[DFT-r2SCAN] SrGa2SiN4 (I-42m, tetragonal): volume = 12.2 Å3/atom
[DFT (LDA)] SrIn2H2 (P-3m1, trigonal): density of states within about 0.2 eV of the Fermi energy = 0.054 states/eV per atom, modulus of rigidity (Hill average) = 32.26 GPa, VRH-averaged elastic modulus E = 78.11 GPa, C11 = 113.0 GPa, C12 = 41.26 GPa, C13 = 20.76 GPa